r2SCAN-D4/SMD//B3LYP-D4 run on oxidative attack of Br2 on the In–P bond of the InCl2(H2O)–PH2 cluster model of InP in water, 3 extra explicit H2O, [etchant] = 1 M, multistep oxidation pathway (remark: this method missed its lab check; the change with temperature is unreliable; rough, as its top isn't a saddle; the metal has fewer neighbors than in many solids, so may react far more easily than its film; the metal may hold too few waters; ωB97M-V's barriers on metals are below measured ones) finished: common logarithm of the transition-state theory (TST) rate per bond per second in 1 molar etchant at 80 °C = 8.4
rev-vdW-DF2 run on Mo(110) bearing 0.5 ML O at threefold hollow sites in a (2×1) arrangement, band of the bend of SH bonded to three Mo (the lower in wavenumber of 2 such; one mode per cell) at the reacting site after the step H2S → SH* + H* (H2S dissociates at a bond to H), 1.1 nm² per periodic cell (remark: not checked against measurements; the product may have lower forms) finished: per-cell infrared absorption intensity for light polarized normal to the surface = 0.0 km/mol